Relaxed structures from a DFT study of interstitial Li at the Ga core of the perfect 60° dislocation in GaAs (F-43m)

They can include metastable forms and reference structures, such as a clean host or a free molecule. Learned potentials proposed many of the starting structures, and made any amorphous part.

The defect in the dipole's cell (As288Ga288Li, net moment 1 μB), relaxed in r2SCAN:
577
Lattice="18.9511 -19.7375 -0.8986 22.6495 19.7375 0.508 0 0 16.0337" pbc="T T T"
As 24.814 -0.416 -0.235
As 22.997 -3.711 0.004
Ga 18.328 -2.877 -0.006
Ga 25.282 -2.846 -0.002
Ga 23.171 -6.172 0.138
Li 27.92 -4.412 0.083
As 16.095 -3.754 0.084
As 20.649 -16.86 0.21
Ga 23.027 -16.03 0.207
As 23.186 -13.563 0.235
As 25.591 -10.286 0.229
Ga 20.925 -9.454 0.22
As 20.868 -6.992 0.159
As 27.954 -6.964 0.203
Ga 16.264 -6.193 0.222
As 30.349 -3.422 0.176
Ga 16.131 -16.029 0.268
As 16.279 -13.576 0.327
Ga 25.549 -12.781 0.251
Ga 18.582 -12.739 0.265
As 18.622 -10.284 0.265
Ga 27.947 -9.515 0.271
Ga 30.348 -6.021 0.283
Ga 14.068 -9.479 0.387
As 14.009 -7.058 0.391
Ga 11.641 -3.018 0.418
As 11.135 -0.643 0.388
As 11.785 -10.289 0.514
Ga 32.97 -2.715 0.51
Ga 9.474 -6.371 0.625
As 7.161 -7.051 0.73
As 9.469 -3.989 0.748
As 40.438 -0.434 0.664
As 33.53 -0.295 0.731
Ga 35.941 0.456 0.686
As 36.472 2.877 0.838
Ga 5.172 -2.858 0.88
Ga 1.207 0.442 1.049
Ga 32.139 3.97 1.012
Ga 34.445 7.043 0.964
As 5.712 -0.442 1.075
Ga 8.136 0.328 1.07
As 8.822 2.741 1.138
As 32.132 6.359 1.066
As 29.9 3.117 1.159
Ga 29.814 10.28 1.17
Ga 11.355 3.444 1.267
As 11.315 5.998 1.251
Ga 13.651 6.918 1.33
Ga 27.561 7.079 1.252
As 13.661 9.442 1.278
As 27.521 9.497 1.266
Ga 25.333 13.59 1.346
Ga 25.445 3.745 1.413
As 18.404 6.153 1.409
As 25.313 6.189 1.357
Ga 20.71 6.984 1.406
As 20.67 9.444 1.38
Ga 16.006 10.27 1.352
Ga 22.974 10.282 1.356
As 23.029 12.738 1.385
As 16.071 12.758 1.357
Ga 18.432 13.559 1.401
As 25.506 16.041 1.424
As 14.441 -0.544 1.544
As 16.249 2.836 1.463
As 23.208 2.865 1.504
Ga 18.55 3.688 1.491
As 18.633 16.022 1.463
Ga 21.007 16.867 1.471
As 21.353 -0.437 1.745
Ga 16.668 0.388 1.666
Ga 23.605 0.427 1.73
As 28.275 -0.341 1.778
As 19.511 -3.716 2.02
Ga 21.781 -2.874 1.98
Ga 30.286 0.902 2.044
As 26.585 -3.637 2.096
Ga 14.927 -2.928 2.071
Ga 19.542 -16.022 2.223
Ga 22.039 -12.737 2.241
As 22.089 -10.27 2.227
Ga 24.418 -9.461 2.229
As 17.417 -7.013 2.226
As 24.376 -6.982 2.159
Ga 19.693 -6.17 2.157
Ga 26.697 -6.157 2.214
Ga 28.982 -2.719 2.167
As 17.207 -16.879 2.259
As 19.71 -13.563 2.262
Ga 15.182 -12.728 2.346
As 29.123 -10.326 2.303
Ga 17.482 -9.459 2.275
As 31.489 -6.893 2.327
As 15.198 -10.294 2.375
Ga 12.868 -6.264 2.413
As 12.746 -3.851 2.401
Ga 10.639 -9.521 2.542
Ga 33.87 -6.123 2.459
As 34.042 -3.641 2.527
As 10.613 -7.124 2.601
Ga 36.477 -2.856 2.578
As 36.989 -0.427 2.682
Ga 39.367 0.424 2.678
Ga 6.074 -6.209 2.759
Ga 8.46 -3.097 2.795
Ga 32.578 0.73 2.781
As 6.159 -3.778 2.859
Ga 35.466 3.79 2.864
As 35.541 6.212 2.946
As 2.278 -0.415 3.048
As 33.174 3.087 2.984
As 9.048 -0.73 3.096
Ga 4.654 0.434 3.078
As 5.207 2.862 3.107
Ga 7.653 3.614 3.138
Ga 30.996 7.116 3.095
Ga 28.764 3.91 3.18
As 7.759 6.108 3.162
As 28.716 6.316 3.239
Ga 10.139 6.877 3.236
As 30.965 9.517 3.151
As 12.666 2.704 3.309
Ga 12.495 10.312 3.263
Ga 26.394 10.307 3.286
As 26.425 12.742 3.334
Ga 13.142 0.234 3.427
As 26.598 2.919 3.423
Ga 14.984 3.635 3.425
As 14.877 6.122 3.358
As 21.881 6.162 3.415
Ga 17.205 6.966 3.4
Ga 24.16 7.008 3.365
As 17.181 9.443 3.365
As 24.112 9.457 3.353
Ga 19.51 10.265 3.385
As 19.575 12.73 3.403
Ga 21.904 13.566 3.399
Ga 24.438 16.89 3.444
As 19.762 2.86 3.52
Ga 22.035 3.706 3.493
As 22.103 16.024 3.465
As 17.892 -0.444 3.717
Ga 20.149 0.415 3.71
Ga 27.044 0.506 3.733
As 24.817 -0.418 3.778
As 22.998 -3.711 4.014
Ga 18.328 -2.877 4.003
As 16.094 -3.754 4.093
Ga 25.284 -2.845 4.068
As 20.65 -16.859 4.218
Ga 23.028 -16.028 4.215
As 23.189 -13.56 4.244
As 25.604 -10.279 4.24
Ga 20.924 -9.453 4.23
As 20.868 -6.992 4.168
As 27.962 -6.925 4.222
Ga 16.264 -6.193 4.23
Ga 23.172 -6.174 4.152
As 30.355 -3.431 4.205
Ga 16.129 -16.032 4.277
As 16.278 -13.578 4.336
Ga 25.552 -12.772 4.261
Ga 18.581 -12.74 4.274
As 18.622 -10.284 4.274
Ga 27.948 -9.446 4.284
Ga 30.303 -5.985 4.292
Ga 14.068 -9.479 4.395
As 14.009 -7.057 4.399
Ga 11.641 -3.018 4.427
As 11.135 -0.643 4.397
As 11.785 -10.289 4.523
Ga 32.899 -2.723 4.517
Ga 9.474 -6.371 4.633
As 7.161 -7.051 4.739
As 40.439 -0.434 4.674
As 33.523 -0.308 4.741
Ga 35.932 0.45 4.696
As 9.469 -3.989 4.757
As 36.469 2.873 4.847
Ga 5.172 -2.858 4.889
Ga 32.138 3.97 5.021
Ga 34.445 7.043 4.972
As 5.713 -0.442 5.084
Ga 8.136 0.328 5.078
Ga 1.207 0.443 5.058
As 8.822 2.741 5.147
As 32.132 6.359 5.075
As 29.901 3.115 5.167
Ga 29.814 10.28 5.178
Ga 11.355 3.445 5.276
As 11.315 5.998 5.261
Ga 13.65 6.92 5.339
Ga 27.562 7.079 5.26
As 13.659 9.443 5.289
As 27.522 9.497 5.274
Ga 25.445 3.746 5.421
As 18.403 6.153 5.418
As 25.313 6.191 5.365
Ga 20.709 6.984 5.414
As 20.67 9.445 5.389
Ga 16.005 10.271 5.361
Ga 22.974 10.282 5.364
As 23.029 12.738 5.394
As 16.07 12.758 5.37
Ga 18.431 13.559 5.41
Ga 25.333 13.59 5.355
As 25.506 16.041 5.433
As 16.249 2.836 5.471
As 23.208 2.866 5.512
Ga 18.55 3.688 5.5
As 18.635 16.022 5.475
Ga 21.007 16.867 5.481
As 14.441 -0.543 5.553
Ga 16.668 0.388 5.674
Ga 23.608 0.429 5.741
As 21.355 -0.437 5.753
As 28.274 -0.35 5.782
As 19.51 -3.716 6.029
Ga 21.782 -2.876 5.991
As 26.605 -3.653 6.069
Ga 14.926 -2.928 6.079
Ga 28.953 -2.754 6.132
Ga 30.28 0.897 6.052
Ga 19.541 -16.022 6.231
Ga 22.039 -12.736 6.248
As 22.09 -10.269 6.235
Ga 24.419 -9.456 6.233
As 17.416 -7.013 6.234
As 24.384 -6.978 6.167
Ga 19.692 -6.17 6.165
Ga 26.708 -6.135 6.194
As 17.206 -16.88 6.268
As 19.711 -13.563 6.27
As 29.119 -10.32 6.303
Ga 17.481 -9.459 6.283
As 31.479 -6.885 6.322
Ga 15.182 -12.728 6.355
As 15.198 -10.294 6.384
Ga 12.868 -6.264 6.421
As 12.745 -3.852 6.409
Ga 33.859 -6.118 6.466
As 34.029 -3.636 6.522
Ga 10.639 -9.522 6.55
As 10.613 -7.124 6.609
Ga 36.464 -2.858 6.583
As 36.986 -0.429 6.69
Ga 39.365 0.424 6.686
Ga 6.074 -6.209 6.768
Ga 8.46 -3.097 6.803
Ga 32.575 0.728 6.786
As 6.159 -3.778 6.868
Ga 35.465 3.789 6.872
As 33.173 3.084 6.992
As 35.541 6.211 6.954
As 9.048 -0.73 7.105
As 2.278 -0.414 7.056
Ga 4.655 0.435 7.086
As 5.208 2.863 7.115
Ga 7.654 3.617 7.146
Ga 30.996 7.116 7.103
Ga 28.764 3.909 7.187
As 7.76 6.11 7.17
As 28.716 6.316 7.247
Ga 10.138 6.887 7.244
As 30.965 9.517 7.16
As 12.667 2.704 7.317
Ga 12.488 10.321 7.271
Ga 26.394 10.308 7.294
As 26.426 12.742 7.342
Ga 13.142 0.234 7.436
As 26.597 2.919 7.43
Ga 14.984 3.636 7.433
As 14.877 6.122 7.366
As 21.881 6.163 7.423
Ga 17.205 6.967 7.409
Ga 24.16 7.01 7.373
As 17.181 9.444 7.374
As 24.112 9.458 7.361
Ga 19.51 10.265 7.393
As 19.575 12.73 7.412
Ga 21.904 13.566 7.408
As 19.761 2.861 7.528
Ga 22.034 3.708 7.5
As 22.105 16.023 7.474
Ga 24.438 16.891 7.453
As 17.891 -0.444 7.725
Ga 20.148 0.415 7.716
Ga 27.04 0.504 7.73
As 24.816 -0.426 7.782
As 23.007 -3.707 8.02
Ga 18.326 -2.877 8.01
Ga 25.309 -2.861 8.02
As 16.093 -3.754 8.101
As 20.65 -16.859 8.226
Ga 23.028 -16.027 8.223
As 25.605 -10.277 8.245
Ga 20.924 -9.453 8.236
As 20.869 -6.992 8.176
As 27.958 -6.92 8.217
Ga 16.263 -6.193 8.238
Ga 23.172 -6.169 8.152
As 30.343 -3.431 8.196
Ga 16.128 -16.032 8.285
As 16.278 -13.578 8.344
As 23.19 -13.56 8.251
Ga 25.552 -12.769 8.268
Ga 18.58 -12.74 8.282
As 18.622 -10.284 8.282
Ga 27.95 -9.441 8.286
Ga 30.3 -5.983 8.293
Ga 14.068 -9.479 8.403
As 14.009 -7.058 8.407
Ga 11.641 -3.018 8.435
As 11.135 -0.643 8.405
As 11.785 -10.289 8.531
Ga 32.888 -2.73 8.516
Ga 9.474 -6.371 8.641
As 7.162 -7.051 8.747
As 40.438 -0.434 8.681
As 33.519 -0.312 8.747
Ga 35.927 0.448 8.703
As 9.469 -3.989 8.765
Ga 5.173 -2.858 8.897
As 36.468 2.872 8.855
Ga 32.138 3.969 9.029
Ga 34.445 7.043 8.98
As 5.713 -0.442 9.092
Ga 8.136 0.329 9.087
Ga 1.207 0.443 9.066
As 32.132 6.358 9.083
As 8.823 2.742 9.155
As 29.9 3.115 9.175
Ga 29.814 10.28 9.186
Ga 11.355 3.447 9.283
As 11.315 6 9.267
Ga 13.649 6.923 9.347
Ga 27.562 7.079 9.268
As 13.658 9.446 9.294
As 27.522 9.497 9.283
Ga 25.444 3.748 9.426
As 18.404 6.153 9.426
As 25.312 6.192 9.373
Ga 20.709 6.984 9.423
As 20.67 9.445 9.397
Ga 16.003 10.273 9.369
Ga 22.974 10.282 9.373
As 23.029 12.738 9.402
As 16.066 12.761 9.374
Ga 18.428 13.56 9.418
Ga 25.333 13.59 9.363
As 25.506 16.041 9.442
As 16.249 2.836 9.479
As 23.207 2.868 9.519
Ga 18.55 3.688 9.507
As 18.631 16.023 9.479
Ga 21.004 16.867 9.488
As 14.441 -0.544 9.561
Ga 16.668 0.388 9.682
Ga 23.605 0.43 9.737
As 21.353 -0.436 9.76
As 28.273 -0.349 9.783
As 19.509 -3.716 10.035
Ga 21.779 -2.875 9.988
As 26.605 -3.655 10.06
Ga 14.927 -2.928 10.088
Ga 28.951 -2.754 10.123
Ga 30.28 0.897 10.062
Ga 19.541 -16.022 10.239
As 22.09 -10.27 10.242
Ga 24.418 -9.456 10.236
As 17.416 -7.013 10.242
As 24.384 -6.979 10.17
Ga 19.691 -6.17 10.17
Ga 26.707 -6.136 10.189
As 17.206 -16.88 10.276
As 19.71 -13.563 10.278
Ga 22.039 -12.736 10.256
As 29.12 -10.321 10.306
Ga 17.481 -9.459 10.291
As 31.478 -6.884 10.326
Ga 15.181 -12.728 10.363
As 15.198 -10.294 10.392
Ga 12.868 -6.264 10.43
As 12.746 -3.851 10.418
Ga 33.858 -6.117 10.473
As 34.027 -3.636 10.524
Ga 10.639 -9.521 10.559
As 10.613 -7.124 10.618
Ga 36.463 -2.858 10.589
As 36.987 -0.429 10.696
Ga 39.365 0.424 10.694
Ga 6.074 -6.209 10.776
Ga 8.46 -3.097 10.812
Ga 32.576 0.727 10.792
As 6.159 -3.778 10.876
Ga 35.464 3.789 10.88
As 33.173 3.084 11.001
As 35.541 6.211 10.962
As 9.049 -0.73 11.113
As 2.278 -0.415 11.064
Ga 4.655 0.435 11.094
As 5.208 2.863 11.123
Ga 30.996 7.116 11.111
Ga 7.654 3.617 11.154
Ga 28.765 3.91 11.194
As 7.76 6.11 11.177
Ga 10.138 6.886 11.25
As 30.965 9.517 11.168
As 12.667 2.704 11.325
As 28.716 6.316 11.255
Ga 12.488 10.322 11.278
Ga 26.394 10.307 11.303
Ga 13.142 0.234 11.443
As 26.596 2.923 11.436
Ga 14.984 3.636 11.441
As 14.877 6.123 11.373
As 21.881 6.163 11.432
Ga 17.205 6.967 11.417
Ga 24.16 7.009 11.382
As 17.18 9.444 11.381
As 24.113 9.457 11.369
Ga 19.509 10.265 11.401
As 19.575 12.73 11.419
As 26.426 12.742 11.351
Ga 21.904 13.566 11.416
As 19.762 2.861 11.536
Ga 22.035 3.708 11.508
As 22.103 16.023 11.481
Ga 24.438 16.891 11.461
As 17.891 -0.444 11.733
Ga 20.148 0.415 11.723
Ga 27.039 0.509 11.726
As 24.812 -0.413 11.786
As 22.993 -3.712 12.026
Ga 18.327 -2.877 12.018
Ga 25.277 -2.848 11.971
As 16.094 -3.754 12.109
As 20.65 -16.859 12.234
Ga 23.028 -16.028 12.231
As 25.604 -10.28 12.25
Ga 20.923 -9.454 12.243
As 20.865 -6.993 12.183
As 27.962 -6.928 12.211
Ga 16.264 -6.193 12.247
Ga 23.168 -6.175 12.151
As 30.354 -3.43 12.186
Ga 16.129 -16.032 12.293
As 23.189 -13.561 12.259
Ga 25.552 -12.773 12.275
Ga 18.58 -12.74 12.29
As 18.621 -10.285 12.29
Ga 27.948 -9.449 12.287
Ga 30.302 -5.983 12.297
As 16.278 -13.578 12.352
Ga 14.068 -9.479 12.412
As 14.009 -7.057 12.416
Ga 11.641 -3.018 12.444
As 11.136 -0.643 12.414
As 11.785 -10.289 12.539
Ga 32.896 -2.724 12.52
Ga 9.474 -6.371 12.65
As 40.439 -0.434 12.689
Ga 35.933 0.45 12.71
As 7.161 -7.051 12.756
As 9.47 -3.989 12.774
As 33.525 -0.309 12.753
Ga 5.172 -2.858 12.905
As 36.469 2.873 12.863
Ga 32.139 3.97 13.037
Ga 34.445 7.043 12.989
As 5.713 -0.442 13.1
Ga 8.136 0.328 13.095
Ga 1.207 0.443 13.074
As 32.132 6.359 13.091
As 8.822 2.741 13.163
As 29.9 3.119 13.184
Ga 29.814 10.28 13.195
Ga 11.355 3.445 13.291
As 11.315 5.998 13.274
Ga 27.562 7.079 13.276
As 13.659 9.444 13.3
As 27.522 9.497 13.291
Ga 25.445 3.746 13.437
As 18.404 6.153 13.434
As 25.313 6.19 13.382
Ga 13.65 6.921 13.354
Ga 20.709 6.984 13.431
As 20.67 9.445 13.405
Ga 16.004 10.272 13.377
Ga 22.974 10.282 13.381
As 23.029 12.738 13.41
As 16.069 12.76 13.38
Ga 18.43 13.559 13.426
Ga 25.333 13.59 13.371
As 25.506 16.041 13.45
As 16.249 2.836 13.488
As 23.208 2.867 13.528
Ga 18.55 3.688 13.516
As 18.631 16.023 13.486
Ga 21.005 16.867 13.496
As 14.441 -0.544 13.569
Ga 16.668 0.388 13.691
As 21.353 -0.436 13.769
As 28.267 -0.329 13.788
Ga 23.604 0.43 13.75
As 19.51 -3.716 14.045
As 26.582 -3.652 14.043
Ga 21.779 -2.873 14.003
Ga 14.927 -2.928 14.096
Ga 28.965 -2.711 14.083
Ga 30.285 0.902 14.066
Ga 19.541 -16.023 14.247
Ga 24.416 -9.466 14.241
As 24.365 -6.988 14.178
Ga 19.693 -6.17 14.18
Ga 26.685 -6.174 14.163
As 17.206 -16.879 14.284
As 19.71 -13.564 14.287
Ga 22.038 -12.739 14.264
As 22.087 -10.272 14.251
As 29.123 -10.325 14.308
Ga 17.481 -9.459 14.3
As 17.417 -7.013 14.251
As 31.487 -6.891 14.325
Ga 15.182 -12.728 14.371
As 15.198 -10.294 14.401
Ga 12.868 -6.264 14.438
As 12.746 -3.851 14.427
Ga 33.868 -6.122 14.482
As 34.033 -3.639 14.526
Ga 10.639 -9.521 14.567
As 10.613 -7.124 14.626
Ga 36.472 -2.856 14.598
As 36.989 -0.427 14.704
Ga 39.368 0.424 14.702
Ga 6.074 -6.209 14.784
Ga 8.46 -3.097 14.82
Ga 32.581 0.727 14.796
As 6.159 -3.778 14.884
Ga 35.465 3.789 14.888
As 33.173 3.084 15.009
As 35.541 6.212 14.971
As 9.048 -0.73 15.122
As 2.278 -0.415 15.073
Ga 4.654 0.434 15.103
As 5.207 2.862 15.132
Ga 30.996 7.116 15.12
Ga 7.653 3.615 15.162
Ga 28.765 3.911 15.204
As 7.759 6.108 15.185
As 30.965 9.517 15.176
As 12.666 2.704 15.333
As 28.716 6.317 15.264
Ga 10.139 6.878 15.258
Ga 12.494 10.313 15.287
Ga 26.394 10.307 15.311
As 26.598 2.919 15.447
Ga 14.985 3.636 15.45
As 14.878 6.122 15.382
As 21.881 6.162 15.44
Ga 17.205 6.966 15.425
Ga 24.16 7.008 15.39
As 17.181 9.443 15.389
As 24.113 9.457 15.378
Ga 19.51 10.265 15.41
As 19.575 12.73 15.427
As 26.425 12.742 15.359
Ga 21.904 13.566 15.424
Ga 13.142 0.234 15.452
As 19.762 2.861 15.545
Ga 22.035 3.707 15.518
As 22.103 16.024 15.489
Ga 24.438 16.89 15.469
As 17.892 -0.444 15.742
Ga 20.148 0.415 15.733
Ga 27.041 0.504 15.751
